[r2SCAN meta-GGA] zircon (ZrSiO4), Re substituting for Zr (Re(Zr)) (remark: the spin is unsure): unpaired electrons (charge +3) = 0.0, unpaired electrons (charge +2) = 1, unpaired electrons (charge +1) = 2, unpaired electrons (charge 0) = 3, unpaired electrons (charge -1) = 2, unpaired electrons (charge -2) = 1